First-principles data

compound & symmetry & case & measured & functional & remark & CBM depth below vacuum [eV] \\
\hline
WSeTe & - & atomically thin sheet & - & r²SCAN & doubtful & 3.32 \\
trigonal Ga$_2$TeSe & #156 & atomically thin sheet, 3L & - & PBE+D3(BJ) & doubtful & 4.40 \\
rhombohedral Ca$_2$F$_3$Cl & #160 & (11-20) surface, slab thickness = 7.8 Å & - & PBE & - & 1.51 \\
β-H$_2$CdO$_2$ & - & atomically thin sheet, 2L & - & HSE06@PBE & - & 1.99 \\
trigonal Pb$_2$CdS$_2$Se & #164 & (10-10) surface, slab thickness = 10.7 Å & - & PW91 & - & 4.35 \\
β-Si3N4 & P63/m & (0001) surface, 4.4 Å film & Si3N4 (amorphous): electron affinity = 2.1 eV & PBEsol & - & 4.69 \\
2H-WSSe & - & atomically thin sheet, 2L & - & rSCAN & doubtful & 3.40 \\
AgCuI2 & P21/m & sheet, 2 layers & - & PBE+D3(BJ) & - & 3.49 \\